Calculated properties

- TiSn2S3Se3 (P3m1), (0001) biaxial strain, ε = +2.4%: PBE+D3(BJ) strain along the (0001) plane normal -2.041 %
- Ba2SrTi3O9 (Cm), (001) biaxial strain, ε = -0.5%: DFT (PBE) (remark: doubtful) mh* (harmonic average over directions) 1.442 mₑ
- HfSnSe10, ultrathin sheet: hybrid DFT (HSE06) theoretical energy gap 0.00 eV
- ScAlB2N4 (P1), P1 order with 56% unlike pairs: MACE-MPA-0 (machine-learned potential) (remark: doubtful: the cells may differ in a second way, such as a distortion that only some of them made, so their differences needn't come from the stated change) energy difference ΔE with respect to the Pm ordered configuration -323.6 meV per atom
- Al (Fm-3m): DFT (PBEsol) (remark: doubtful) mean Fermi velocity ⟨vF⟩ 14.46 10⁵ m/s
- titanium dioxide (Fd-3m), uniaxially strained by -2.4% along [001], zero transverse strain: hybrid DFT (HSE06) theoretical energy gap 4.85 eV [measured: unstrained TiO2 (anatase, I41/amd): band gap 3.2 eV]
- FeCo3 (Cmmm): DFT (PBEsol) lattice parameter along the a axis 4.953 Å, b lattice parameter 6.975 Å, c 2.481 Å, density 9.015 g/cm3, average nearest-neighbor distance 2.472 Å, minimum first-shell coordination distance d_min of Fe 2.472 Å
- HfSi2C2Sn (P3m1): PET-MAD-S 1.6 (machine-learned potential) (remark: without LO-TO splitting) highest phonon wavenumber at q = 0 (without LO–TO splitting) 795 cm⁻¹
- ordered Mg0.5Zn0.5O (P3m1), ε_[1-100] = -1.5%, uniaxial: DFT (PBE) elastic strain energy 1.124 meV per atom, axial stress under uniaxial loading (tensile positive) -1.827 GPa
- naquite (iron monosilicide), (111) biaxial strain, ε = +2%: SevenNet-l3i5 (machine-learned potential) mean atomic volume 11.3 A^3/atom
- Ta2Ru3Al3 (Pmmm): PBE+rVV10L electronic DOS in a window of about ±0.2 eV centered on the Fermi energy 0.470 states/eV per atom
- Cs3RbFeO3 (P-1): PBE+U net magnetization 0.50 μ_B/atom